compound; symmetry; method; remark; ΔE relative to Pmc21 [meV per atom]
RuBaN3; C2/m, #12; AM05; doubtful: it includes the strain energy of another functional's geometry; 11.76